Mn6InGaN2 [P4/mmm], (001) biaxial strain, ε = -1.5% by MACE-MPA-0 (machine-learned potential) => volume 11.5 Å³/atom
Br2Cl3F3 [Cm], (001) biaxial strain, ε = +2.25% by PBE+D3(BJ) => volume 24.0 Å³/atom